First-principles data

- Fm-3m Ag(111) on I4/m Ga2Te5(121), fit 2: r2SCAN+rVV10 minimum atom–atom distance between film and substrate 2.53 angstrom, potential step due to the interface dipole -0.511 eV